Computed values

BaPbZr2O6 (#123); r2SCAN0; calculated direct gap Eg,dir 5.792 eV